DFT results

| compound | space group | case | method | remark | result |
|---|---|---|---|---|---|
| post-reaction complex of the abstraction VCl₄ + CH₃ → VCl₃ + CH₃Cl in the gas phase | - | triplet | PW6B95-D3(BJ)//ωB97X-D3(BJ) | not checked against measurements | enthalpy minus the summed enthalpies of the isolated reactants, all at 298 K -155.4 kJ mol⁻¹ |
| monoclinic β-Ga₂O₃ (C2/m) with 1.67% of the Ga atoms replaced by La (6.3×10²⁰ cm⁻³) | - | periodic array of neutral dopants, site beside 6 O, at the undoped r2SCAN lattice, no spin-orbit coupling | TASK on r²SCAN geometries | not checked against measurements | free carriers per dopant in the host bands 0.00 |
| polar orthorhombic Hf₀.₅Zr₀.₅O₂ (space group 29) with cation-site Ga at 12.5% and compensating O vacancies on 3.12% of the O sublattice | - | clamped to the polar phase's (001) plane at -2% biaxial strain, in its own lowest orientation, one quasi-random Hf14Zr14Ga4O62 cell | r²SCAN+rVV10 | not checked against measurements | pseudocubic short-axis length 4.915 Å; intermediate pseudocubic lattice parameter 5.146 Å; maximum pseudocubic lattice parameter 5.271 Å |
| bare Au(111) | - | ordered monolayer of the amine C4H11N (R-NH2 → RNH2*, R = butyl), 3.92 molecules per nm², 2 per cell | rev-vdW-DF2 | not checked against measurements; without the herringbone reconstruction | φ (uncoated substrate) 5.49 eV |
| gaseous SiH2INHN(CH3)2 | - | - | ωB97X-D3(BJ) | - | molecular dipole moment 2.92 D |
| polar orthorhombic Hf₀.₅Zr₀.₅O₂ (space group 29) with cation-site Mg at 3.12% and compensating O vacancies on 1.56% of the O sublattice | - | clamped to the polar phase's (001) plane at +3% biaxial strain, in its own lowest orientation, one quasi-random Zr16Hf15MgO63 cell | DFT (LDA) | not checked against measurements | pseudocubic short-axis length 4.898 Å; intermediate pseudocubic lattice parameter 5.145 Å; maximum pseudocubic lattice parameter 5.343 Å |
| alpha-quartz SiO2 | P3221 | interstitial F, net spin 0 μB at charge +1 and 1 μB at charge 0, in a metastable form at charge +1 | HISS | the same atoms are lower as another defect; one vibration describes it poorly; from an extrapolated curve; such values missed their lab check | Huang–Rhys factor S for relaxation in charge state +1 from the geometry of charge state 0 90 |
| hydrogenated amorphous SiCN with 21 atomic percent hydrogen (simulated as Si₄₆N₃₂C₂₆H₂₈) | - | one Xe atom, at one cell's bottleneck, in a ring of 11 Si, 4 C and 7 N atoms, centred 1.66 Å from the nearest atom of the undisturbed glass, closest contact Xe to H 2.37 Å, at the transition state | r²SCAN+rVV10 | the glass is a bond-switching model; counted from a lower form of the glass | highest harmonic eigenfrequency of the guest with the glass immobilised 180 cm⁻¹; harmonic wavenumber ν̃ of the 2nd highest guest mode in a rigid glass matrix 140 cm⁻¹ |
| SiHCl₃* dissociating into SiCl₃* and H* on Ru/Si-terminated RuSi (CsCl type) (110) precovered with 3.1 PF₃ per square nanometre | - | 0.97 nm² cell | harmonic transition-state theory on RPBE//rev-vdW-DF2 | may be too fast, as any rise to the separated fragments isn't counted; the reactant is unbound in this method, so this means little | decadic logarithm of the forward rate coefficient in s⁻¹ at 200 °C -0.5; decadic logarithm of the forward rate coefficient in s⁻¹ at 300 °C 1.5; decadic logarithm of the forward rate coefficient in s⁻¹ at 400 °C 3.0 |
| interstitial oxygen near the interface between amorphous HfO₂ and the underlying amorphous Al₂O₃ | - | 1.5 Å into the amorphous Al2O3 from interface 1, bonded to 2 O at charge +2, bonded to 2 Al + 1 Hf at charge -2 | HISS | one site in one model; shallow levels aren't counted | thermodynamically stable charge state with EF at the valence band maximum of amorphous HfO₂ 2 e; stable charge state with the Fermi level at the conduction band minimum of a-HfO₂ -2 e |
| ZrO₂:(La,Nb) in the polar Pca2₁ phase, on 6.25% and 6.25% of cation sites respectively | - | (001) film at 0% biaxial strain, one quasi-random Zr28La2Nb2O64 cell, uniform polarization reversal with the polar and spacer layers swapping roles | DFT (LDA) | not checked against measurements | polarization switching barrier 22.0 meV per formula unit; energy difference between the reversed and initial states at fixed dopant positions -2.9 meV per formula unit; spontaneous polarization Ps (half the switched charge along c) 53.9 μC/cm2 |
| zinc-blende GaAs | - | Au interstitial defect, net spin 1 μB at charge 0 and 0 μB at charge -1, in a metastable form at charge -1 | HISS | one charge is never the lowest (negative U); such values missed their lab check | reorganization energy in charge state 0, from the optimized geometry of charge state -1 0.36 eV; Huang–Rhys factor S for relaxation in charge state 0 from the geometry of charge state -1 40; accepting-mode phonon energy ħΩ for charge state 0, along the 0/-1 configuration coordinate 9 meV; reorganization energy in charge state -1, from the optimized geometry of charge state 0 0.42 eV; Huang–Rhys factor S for relaxation in charge state -1 from the geometry of charge state 0 42; accepting-mode phonon energy ħΩ for charge state -1, along the 0/-1 configuration coordinate 10 meV |
| interstitial H near the interface of HfO2 on GaAs(110) | - | 5.4 Å into the amorphous HfO2 from interface 1, the upper (110) face of GaAs against HfO2, bonded to 1 O at charge +1, bonded to 2 Hf at charge -1 | TASK | one site in one model; shallow levels aren't counted | charge state with minimum formation energy at the GaAs VBM 1 e; stable defect charge state at EF = EC of GaAs -1 e |
| H-covered Ge(110) | - | reaction SiH3CH3(g) + H* → SiH2CH3* + H2(g) (exchange with a surface group; the two bonds swap partners) at a surface Ge atom, 1.36 nm² cell | HSE06-D3(BJ)//r²SCAN+rVV10 | not checked against measurements | precursor-state adsorption energy before reaction (negative = bound) -0.28 eV; net reaction energy including product desorption, from separated reactants to separated products -0.40 eV; reaction energy to the adsorbed product state, referenced to the separated reactants, before desorption -0.45 eV; desorption energy of the gaseous product 0.05 eV |
| diamond cubic Si | - | substitutional Ga adjacent to a Mn interstitial defect, charge 0, spin 2, about Cs symmetry, nucleus: Si with 4 Si at 2.33 to 2.36 Å, 4.82 Å from the atom with the most spin, mean of 2 alike | DD-PBE0 on HSE06 geometries | - | Voronoi spin population of the atom 0.021 electrons |
| hydroxylated alpha-Al₂O₃ (0001) surface with 15.3 bridging OH groups per square nanometre | - | reaction O-H* + SbCl3 → O-SbCl2* + HCl (first ligand exchange), 1.37 nm² cell | r²SCAN+rVV10 | this method missed its lab check on barriers; a higher saddle may lie on the way | activation barrier relative to the adsorbed state 0.88 eV; relative energy of the transition state (zero = separated reactants) -0.08 eV; reverse barrier from an intermediate 0.75 eV |
| reaction SiH2I2* → SiH2I* + I* on Si-terminated IrSi(011) (axes b < a < c) precovered with 2.5 CH2CHCH2 per nm² | - | 1.57 nm² cell | harmonic transition-state theory on rev-vdW-DF2 | this method missed its lab check on clean surfaces' barriers; it may split as it lands; the saddle is mainly another motion than the bond's breaking | decadic logarithm of the forward rate coefficient in s⁻¹ at 200 °C 5.3; decadic logarithm of the forward rate coefficient in s⁻¹ at 300 °C 6.5; decadic logarithm of the forward rate coefficient in s⁻¹ at 400 °C 7.4 |
| adsorbate-free Co(0001) | - | surface Co atom (bonded to 9 Co, and to S of the adsorbate; 0.1 Å above the adsorbate-free surface's top heavy atom; one of 3 alike) beside reacted SOCl2 (split into S (on Co), O (on Co) and 2 × Cl (on Co)), coverage 1.19 per nm² | r²SCAN ΔSCF on r²SCAN+rVV10 geometries | its calibration, in a metal, may not carry over; other products may be lower; about the mean of a spin-split line | Co 2p3/2 BE (vs. EF, one-point calibration to experiment) 778.29 eV |
| monoclinic HfO₂ | P2₁/c | Ca at the Hf position adjacent to an O-site vacancy, on the O site with 3 Hf neighbours at a mean 2.08 Å, net spin 0 μB at charge +2 and 1 μB at charge +1, in a metastable form at charge +2 | DD-r²SCAN | may be a broken-symmetry spin state; one charge is never the lowest (negative U); such values missed their lab check | accepting-mode phonon energy ħΩ for charge state +2, along the +2/+1 configuration coordinate 26 meV; reorganization energy in charge state +1, from the optimized geometry of charge state +2 1.38 eV; Huang–Rhys factor S for relaxation in charge state +1 from the geometry of charge state +2 42; accepting-mode phonon energy ħΩ for charge state +1, along the +2/+1 configuration coordinate 28 meV; photoluminescence linewidth at 0 K for recombination of a conduction-band electron with the defect in charge state +2 0.55 eV |
| reaction Zr(CH3O)(MeCp)2(CH2)* → Zr(CH3O)(MeCp)2* + CH2* on Si-terminated ZrSi2(021) (axes c < a < b) | - | - | optB88-vdW//rev-vdW-DF2 | this method puts whole depositions too far uphill | reaction energy relative to isolated adsorbed species, without coadsorbate interactions 0.06 eV |
| C-type Sc₂O₃ | - | Al at the Sc position adjacent to N at the O position, charge +4, C1 symmetry | PBEsol at r²SCAN's lattice | - | interatomic distance d_N–O from the defect N, averaged over 2 adjacent O atoms 1.329 Å; interatomic distance d_Al–O from the defect Al, averaged over 3 adjacent O atoms 1.757 Å |
| bare MgO(100) | - | one impact of a neutral 5 eV H atom, incident along the normal, on a line that passes 1.09 Å from O at the top and 1.11 Å from Mg at the top, slab at 0 K, depths below the host's highest atom, negative above it | r²SCAN molecular dynamics | the total energy wasn't well conserved; one trajectory, not a mean | kinetic energy of the projectile at t = 0.3 fs 5.05 eV; kinetic energy of the projectile at t = 2.3 fs 5.13 eV; kinetic energy of the projectile at t = 4.3 fs 5.21 eV; kinetic energy of the projectile at t = 6.3 fs 4.83 eV; kinetic energy of the projectile at t = 8.6 fs 3.01 eV; kinetic energy of the projectile at t = 11.4 fs 1.45 eV |
| BN | F-43m | C on B's site next to a vacancy of B, charge +1, spin 3/2, about Cs symmetry, nucleus: N with 3 B at 1.52 to 1.53 Å, 2.81 Å from the atom with the most spin, mean of 2 alike | DFT-HSE06 | - | ¹⁴N isotropic hyperfine coupling constant 16.7 MHz; ¹⁴N anisotropic hyperfine constant b (A∥ = a + 2b) 11.6 MHz; ¹⁴N NQCC 2.63 MHz; EFG asymmetry (Vxx − Vyy)/Vzz 0.03; Voronoi spin population of the atom 0.659 electrons; spin-up minus spin-down s occupation in the atom's PAW sphere 0.026 electrons |
| aqueous Ga-O scission with F⁻ as the etching species (GaCl₂(H₂O)-OGa(OH)₂(H₂O) cluster for Ga₂O₃) | - | 3 further explicit waters, etchant at 1 mol/L, a path on which the metal first binds the new group | PBE0-D3(BJ)/SMD//B3LYP-D4 | this method missed its lab check; the metal has fewer neighbors than in many solids, so may react far more easily than its film; the metal may hold too few waters; ωB97M-V's barriers on metals are below measured ones; forms with a further bridge, which can be much lower, were left out | Δ‡G at 25 °C (greatest increase from the reactants or any preceding local minimum) 30.6 kJ mol⁻¹; log10 of the per-bond transition state theory rate in s⁻¹ at 25 °C in 1 M etchant 7.4 |
| (V_O + N) near the interface of GaN(0001) with overlying Al₂SiO₅ | - | 0.8 Å into the amorphous Al2SiO5 from interface 1, the Ga face, (0001), of GaN against Al2SiO5 | HISS | one site in one model; not checked against measurements | binding energy Eb referenced to an isolated N atom, positive for a bound state, with the defect charge unchanged at +1 2.92 eV; binding energy Eb referenced to an isolated N atom, positive for a bound state, with the defect charge unchanged at 0 5.28 eV; nitrogen binding energy referenced to the isolated atom in the n-type limit (Fermi energy at the CBM of GaN, positive if favorable) 6.69 eV |
| water-induced Hf–N bond breaking at an oxidized hafnium nitride surface under aqueous conditions (cluster model: HfF₃-NH₂) | - | 3 further explicit waters, in pure water, hydrolysis | ωB97M-V/SMD//B3LYP-D4 | this method missed its lab check; includes the metal's uptake of water; the metal may hold too few waters | complexation free energy at 25 °C (reactant complex minus separated reactants) -157.5 kJ mol⁻¹; free energy change from the separate reactants to the Hf-N bond-breaking transition state at 25 °C -115.3 kJ mol⁻¹; G_rel of the product complex (25 °C, reference: infinitely separated reactants) -161.7 kJ mol⁻¹ |
| GaSb (F-43m) with Y on 3.12% of the Ga sites (5.5×10²⁰ cm⁻³) | - | periodic array of neutral dopants, at the undoped r2SCAN+rVV10 lattice, site symmetry 3m, no spin-orbit coupling | DFT-r2SCAN | not checked against measurements; another form is close in energy, and other methods may prefer it | free carriers per dopant in the host bands 0.00 |
| AlN(10-10) passivated with one OH group on every outermost Al and one H atom on every outermost N | - | band of the symmetric Mo-O stretch of O bonded to Mo (one mode per cell) at the reacting site after the step O-H* + MoO2Cl2 → O-MoO2Cl* + HCl, 0.9 nm² cell | rev-vdW-DF2 | the product may have lower forms | vibrational frequency in the harmonic approximation 975 cm⁻¹ |
| amorphous 1:1:2 indium-gallium-zinc oxide | - | O atom (bonded to 1 In and 2 Ga; 3.02 Å from the defect) at an O vacancy (charge 0; the missing O was bonded to 2 Ga and 1 Zn; nearest metals Ga at 1.5 Å, Ga at 1.7 Å, Zn at 2.0 Å, Zn at 3.5 Å and Ga at 3.6 Å) | DFT-r2SCAN | not checked against measurements; a learned potential made the glass; with the core hole its sign may differ | initial-state O 1s core-level shift (CLS) from the mean O binding energy in the defect-free film 0.31 eV; initial-state chemical shift of the O 1s XPS binding energy from the same atom's defect-free value -0.15 eV |
| metathesis reaction MoF₅(g) + SiH₃N(CH₃)₂(g) → Mo(N(CH₃)₂)F₄(g) + SiH₃F(g) | - | - | transition-state theory with Eckart tunneling on PBE0-D3(BJ)//ωB97X-D3(BJ) (ωB97X-V for some structures) | not checked against measurements; overstated, as the saddle lies below the reactants | common logarithm of the high-pressure limiting rate coefficient in cm³ molecule⁻¹ s⁻¹ at 100 °C -9.8; common logarithm of the high-pressure limiting rate coefficient in cm³ molecule⁻¹ s⁻¹ at 200 °C -11.0; common logarithm of the high-pressure limiting rate coefficient in cm³ molecule⁻¹ s⁻¹ at 300 °C -11.9; common logarithm of the high-pressure limiting rate coefficient in cm³ molecule⁻¹ s⁻¹ at 400 °C -12.5 |
| the gas-phase dissociative electron attachment e⁻ + Ti(OMe)4(NHMe2) → Ti(OMe)4⁻ + HNMe2 | - | - | ωB97M-V//ωB97X-D3(BJ) | not checked against measurements | Eth (thermochemical, 0 K) 0.12 eV |
| amorphous 1:3:6 indium-gallium-zinc oxide | - | O atom (of a hydroxyl; neighbours Zn at 1.96 Å (which has 4 O), Zn at 2.00 Å (4 O), Zn at 2.21 Å (4 O); H at 0.979 Å; 0.98 Å from the defect) at interstitial H (charge +1; as a hydroxyl; nearest metals Zn at 2.4 Å, Zn at 2.4 Å, Zn at 2.6 Å, Ga at 2.8 Å and Zn at 2.8 Å), 1 eV broadening, energy scale calibrated to ZnO's measured peak | LAK with a full core hole on r²SCAN geometries | such values missed their lab check; a learned potential made the glass; includes a lasting rearrangement of the glass | rising-edge energy at 0.25 Mb in the O K-edge absorption spectrum 534.07 eV; O K-edge absorption centroid position in the 528–548 eV window 539.31 eV; energy of the sole O K-edge XANES peak 537.0 eV |